Simulation summary

Crystal & Symmetry & System & Theory & Remark & Result & lab value \\
\hline
Ba$_2$Ga$_3$Sn intermetallic & P3m1 & spin-orbit: if heavy & the Boltzmann equation for a metal (on r2SCAN's electron-phonon coupling, with PBEsol's spin-orbit correction) & - & ρ$_{ph}$(300 K) from r2SCAN with any SOC correction 101.95 μΩ·cm; e-ph-limited resistivity at 300 K, minimised over current direction 69.98 μΩ·cm; electrical resistivity anisotropy ratio (max/min) 16.87; r2SCAN electron mean free path at 300 K, including any spin-orbit correction 5.2 nm; Drude relaxation time at 300 K (r2SCAN, with any spin-orbit correction) 10.3 fs; line resistivity at 8 nm linewidth and 300 K (square cross-section, r2SCAN with any spin-orbit coupling correction) 97.7 μΩ·cm & - \\
ScAlO$_3$ perovskite & - & - & r2SCAN+rVV10 & - & crystallographic density D$_x$ 4.33 g/cm³; signed distance to the hull of all other phases (positive above) 3 meV per atom; E$_{coh}$ 6.93 eV atom⁻¹ & density 4.28 g/cm³ (perovskite) \\
LiV4O10 & P1 & - & r2SCAN+U & - & Λ$_{50}$ (r2SCAN+U phonon BTE, 300 K) 8.1 nm; four-phonon contribution to the total scattering rate of heat-carrying phonons at 300 K (BTE, r2SCAN+U) 17.6 %; κ$_L$/κ$_L$,bulk for 50 nm grains at 300 K (r2SCAN+U) 83.8 % & - \\
4Ha-NbSe$_2$ & - & - & r2SCAN+rVV10 & - & crystallographic density D$_x$ 6.20 g/cm³; signed distance to the hull of all other phases (positive above) -47 meV per atom; E$_{coh}$ 5.07 eV atom⁻¹; D(E$_F$) 0.34 per eV per atom & density 6.28 g/cm³ (layered hexagonal) \\
BaLa2O4 & Fd-3m & - & HSE & - & theoretical direct gap E$_g$^dir 4.86 eV; crystallographic density D$_x$ 5.56 g/cm³; signed distance to the hull of all other phases (positive above) -2 meV per atom & - \\
scandium hafnium germanide (ScHfGe$_4$) & Amm2 & - & r²SCAN & - & enthalpy of formation -0.55 eV atom⁻¹ & - \\
Li$_4$Sn$_3$ intermetallic & Immm & - & r²SCAN & - & crystallographic density D$_x$ 4.56 g/cm³; signed distance to the hull of all other phases (positive above) 14 meV per atom; E$_{coh}$ 2.65 eV atom⁻¹; D(E$_F$) 0.27 per eV per atom & - \\
double perovskite Sr$_2$DyTaO$_6$ & - & - & r2SCAN+rVV10 & - & enthalpy of formation -3.54 eV atom⁻¹ & - \\
Y$_3$Pd$_4$ intermetallic & R$\bar{3}$ & - & r2SCAN with the coupling to phonons & - & electronic heat capacity coefficient γ$_{el}$ (r2SCAN functional) 7.52 mJ/(mol K²) & - \\
LiSi2P3 & Cc & - & HSE & - & theoretical E$_{gap}$ 1.46 eV & - \\
Ti$_4$Ni$_3$Ga intermetallic & R$\bar{3}$m & start: r²SCAN & G0W0 from r2SCAN & - & hot-electron lifetime at 2 eV (G0W0) 3.4 fs; G0W0 electron inelastic mean free path at 2 eV 0.58 nm; G0W0 hole lifetime at 2 eV 4.9 fs; G0W0 hole inelastic mean free path at 2 eV 0.5 nm; G0W0 electron inelastic mean free path at 5 eV 0.4 nm & - \\
Al$_2$CS & R$\bar{3}$m & - & HSE & - & theoretical E$_{gap}$ 3.36 eV & - \\
SiS$_2$ & P2$_1$/c & - & the static χ⁽²⁾, static, by perturbation theory & - & static SHG d$_{max}$ (parallel polarizations) 0.00 pm/V; static powder d$_{eff}$ 0.00 pm/V & - \\
MgPdIn4 & I4/mcm & - & r²SCAN & - & crystallographic density D$_x$ 7.34 g/cm³; signed distance to the hull of all other phases (positive above) -2 meV per atom; E$_{coh}$ 2.87 eV atom⁻¹; D(E$_F$) 0.40 per eV per atom & - \\
CaGeTe$_2$ & Pm & - & HSE & - & theoretical direct gap E$_g$^dir 1.41 eV & - \\
Bi$_2$Ru$_2$O$_7$ pyrochlore & - & - & r²SCAN & - & mean absorption cross section per unit volume of a small sphere in water at wavelengths from 400 to 700 nm 10.1 μm² per μm³ & - \\
In2TeS & P3m1 & - & r2SCAN with independent particles and HSE06's gap & - & polarization anisotropy of the absorption onset 0.00 eV; electronic contribution to the relative permittivity at the independent-particle level 7.14; photovoltaic efficiency limit for an absorber thickness of 500 nm 10.5 %; α(589 nm) 6.38 per μm & - \\
WTe$_3$O$_{12}$ & P$\bar{1}$ & temperature: 300 & Boltzmann equation in the hybrid HSE06 & - & average κ$_L$ at 300 K (HSE06, BTE) 29.99 W/(m K); min. principal κ$_L$ (300 K, BTE, HSE06) 26.27 W/(m K); ratio of maximum to minimum directional lattice thermal conductivity at 300 K from the Boltzmann transport equation with HSE06 1.33; avg. phonon linewidth/frequency (300 K, BTE, HSE06) 1.00 %; HSE06 BTE fraction of phonon thermal conductivity arising from intermode tunneling at 300 K 1.00 % & - \\
actinium gallium telluride (Ac$_2$Ga$_2$Te) & R$\bar{3}$m & (01$\bar{1}$5) surface plane & r2SCAN+D4 & - & specific surface energy 0.90 J/m^2 & - \\
thallium copper zirconium telluride (Tl$_2$Cu$_2$ZrTe$_4$) & C222 & (010) surface plane & r²SCAN & may be polar & specific surface energy 0.42 J/m^2 & - \\
Y$_2$O$_2$Te & C2/c & temperature: 300 & GGA-PBEsol & - & κ$_{lat}$,c (300 K, BTE, PBEsol) 5.57 W/(m K) & - \\
holmium tungsten carbide (HoWC$_2$) & Pnma & (103) surface plane & r²SCAN & - & specific surface energy 2.07 J/m^2 & - \\
NaAgPdSe2 & Cmc21 & - & r2SCAN+rVV10 & - & cell volume per atom 20.4 Å^3/atom & - \\
CdInPSe & R3m & - & r2SCAN+rVV10 & - & cell volume per atom 26.8 Å^3/atom & - \\